Computed values

* rutile MgF2 (P42/mnm), interstitial O, in the growth that favours it most, with chemical potentials relative to the elements of -1.1 eV for O: r2SCAN with HSE06 band edges (remark: a lower state may be missing; the guest may have taken a host atom's site; not checked against measurements) formation energy E_f of the defect with charge -2 for a Fermi level at the top of the valence band 15.24 eV
* 4H-SiC (P63mc), interstitial Pd, in the lowest form on its migration path: r²SCAN (remark: a rival form or path lies close; not checked against measurements) P_min (q = 0), lowest principal value of the elastic dipole tensor Pij (P > 0 for expansion) 18.2 eV, P2 (q = 0), elastic dipole tensor eigenvalue with P1 ≤ P2 ≤ P3 (positive for expansion) 28.0 eV, highest principal component of the elastic dipole tensor, P_max (charge state 0, positive for expansion of the host) 40.0 eV
* zinc-blende GeSi, interstitial C (C_i), an ordered alloy, charge 0, C2v symmetry, local vibrational mode: the highest of 3: r²SCAN KE(defect C)/KE(mode) 0.83, fraction of the mode's kinetic energy on a Si atom 1.79 Å from the defect's C atom (larger fraction of 2 such atoms) 0.09, fraction of the mode's kinetic energy on a Si atom 1.79 Å from the defect's C atom (smaller fraction of 2 such atoms) 0.09, vibration angle of the defect's C atom from a ⟨110⟩ direction 0 degrees
* Cu in the symmetric tilt Σ3(112)/[1-10] GB of fcc Ir, optimal segregation site, A = 0.72 nm² per solute atom: r²SCAN shortest Cu-Ir distance from the solute 2.67 angstrom, QTAIM charge of the Cu solute 0.39 e, atomic volume of the Cu solute (Voronoi) 14.1 Å^3
* gaseous Ta(CH2SiMe3)Cl4: PBE0-D3(BJ) electric dipole moment 2.50 D, HOMO level -8.45 eV, theoretical HOMO–LUMO gap 5.33 eV, zero-point vibrational correction 375.1 kJ/mol, standard-state entropy at 298 K 554 J/(mol K), harmonic ν̃ of the most intense IR band 863 cm⁻¹
* amorphous SiO2 with 4.1 OH per nm², reaction O-H* + Ru(cymene)(chd) → O-Ru(cymene)(chd·H)* (Ru(cymene)(chd) = (1,3-cyclohexadiene)(p-cymene)ruthenium) at a full inhibitor layer of (dimethylamino)trimethylsilane (bound by SiMe3(NMe2) + H* → SiC3H9* + C2H7N; 2.8 per nm²), less one molecule per cell,, 1.45 nm² cell, gas at 10 Pa: transition-state theory on HSE06-D3(BJ)//r2SCAN+rVV10 (remark: not checked against measurements; an unconfirmed saddle; one patch of a glass that a learned potential made; the product can fall back, so it assumes a further step that takes 1 s; the slab has a lower form; with estimated vibrations) log10 of the site-normalised net rate (s⁻¹) at 150 °C, parallel reactions not considered -18.4, log10 of the site-normalised net rate (s⁻¹) at 250 °C, parallel reactions not considered -18.0, log10 of the site-normalised net rate (s⁻¹) at 350 °C, parallel reactions not considered -17.7
* gaseous SbCl2(NHMe), name: dichloro(methylamido)antimony: CCSD(T)//ωB97X-D3(BJ) (remark: not checked against measurements; the ion is at best metastable) adiabatic ionization energy 8.75 eV
* the reaction Ni(CO)3* → Ni(CO)2* + CO* on Ni/Si-terminated NiSi(111): harmonic transition-state theory on optB88-vdW//rev-vdW-DF2 (remark: the same calculation in rev-vdW-DF2 missed its lab check on barriers) log10 k_fwd (s⁻¹) at 200 °C 12.5, log10 k_fwd (s⁻¹) at 300 °C 12.5, log10 k_fwd (s⁻¹) at 400 °C 12.5, log10(k_rev/s⁻¹) at 300 °C, per site at unit coverages 8.9
* a-SiO_x with x = 1.75 (simulation cell: Si40O70), reaction Si-Si + H2O → Si-OH + H-Si of one molecule with one Si-Si bond, at one 2.29 Å bond picked for a low transition state and as typical, with the attacked Si bonded to 3 O and 1 Si, and the leaving Si to 3 O and 1 Si at angles of 100°, 109° and 120° to the bond: PBE0-D3(BJ) on r2SCAN+rVV10 geometries (remark: the glass is a bond-switching model) theoretical E_LUMO − E_HOMO at Γ for the starting cell without the molecule 6.75 eV, theoretical cell bandgap at the Γ point with the molecule adjacent, prior to reaction 6.71 eV, theoretical supercell bandgap at the Γ point in the transition state 6.68 eV, theoretical product-state energy gap of the cell at the Gamma point 6.72 eV
* breaking of the Si-N bond by NH2O⁻(aq) in SiN_x modeled as the cluster SiF3-NHSiH3, extra explicit waters: 3, etchant: 1 M, mechanism: associative: ωB97M-V/SMD//B3LYP-D4 (remark: this method missed its lab check) electronic energy change from the isolated reactants to intermediate 3 (adduct) -109.3 kJ/mol, electronic energy ΔE of transition state 4 (H transfer) with respect to the free reactants -106.5 kJ/mol, ΔE_elec of adduct IM4 relative to the isolated reactants -130.6 kJ/mol, electronic energy of the fifth transition state relative to the separated reactants (H transfer) -117.1 kJ/mol, fifth-intermediate (adduct) electronic energy referenced to the reactants at infinite separation -168.2 kJ/mol, electronic energy ΔE of the product complex referenced to the free reactants -162.9 kJ/mol
* Mn substituting for W at the tetragonal WSi2(110)/Ti-terminated TiN(111) coincidence interface, interfacial solute density of one atom per 0.71 nm², 4:9 surface cells in coincidence at 0.2°, TiN side strained by 1.2% and 0.4%: PBEsol (remark: not checked against measurements; an idealized interface, with no sites tried inside the TiN) energy change on moving the solute from a substitutional site in bulk WSi2 to the most stable segregation site -0.73 eV
* hexagonal CaNi2Zn3 (P6/mmm), r²SCAN geometry: LAK + Boltzmann transport with a constant relaxation time (remark: the same calculation in r2SCAN missed its lab check on Hall coefficients for a constant mean free path; may not be converged; so anisotropic that a polycrystal's value can lie far from the mean) ordinary Hall coefficient for B ∥ a and ωcτ ≪ 1 at 295 K (RH < 0 for electrons) 2.10 ×10⁻¹⁰ m³/C, ordinary Hall resistivity per unit field ρH/B at 295 K for weak B along c (negative for electron-like conduction) 5.50 ×10⁻¹⁰ m³/C, ordinary ⟨RH⟩ (295 K, B → 0, orientation average) 3.24 ×10⁻¹⁰ m³/C
* N2H4* dissociation to NH2NH* + H* on CH2CHCH2/Mo(110) with 2.7 CH2CHCH2 species/nm², 1.12 nm² surface supercell: rev-vdW-DF2 (remark: this method missed its lab check on clean surfaces' barriers) activation barrier relative to the adsorbed reactant 0.53 eV, Ea,rev (from separately adsorbed products) 1.99 eV, difference in gas-referenced transition-state energy between the covered and clean surfaces (covered − clean) 0.59 eV
* gaseous RuCl4, name: ruthenium tetrachloride: binary-encounter-Bethe (BEB) theory on Hartree-Fock orbitals with an ωB97M-V threshold (remark: not checked against measurements; Hartree-Fock's electronic state may differ from DFT's; a ground state's spin is unsure) σ_max (total electron-impact ionization) 16.1 Å², energy of the electron-impact ionisation cross-section maximum 75 eV
* SiO2 on Si(110) (model 2), Si dangling bond (backed by three Si, a centre of the Pb family) near the interface, 2.2 Å into the Si from interface 2, Fermi level at the VBM of Si, against H2 molecules: r²SCAN (remark: one site in one model; not checked against measurements) formation energy relative to the H-passivated site (q = +1) 1.16 eV, formation energy relative to the H-passivated site (q = 0) 1.12 eV, formation energy relative to the H-passivated site (q = -1) 1.69 eV
* indium zinc oxide (amorphous, 1 In per 3 Zn), O atom (bonded to 2 In and 2 Zn; 2.67 Å from the defect) at an O vacancy (charge +2; the missing O was bonded to 4 In; nearest metals In at 2.2 Å, In at 2.5 Å, In at 2.6 Å, In at 2.6 Å and Zn at 2.9 Å): LAK on r2SCAN geometries (remark: such values missed their lab check; a learned potential made the glass) ¹⁷O QCC (C_Q) 3.82 MHz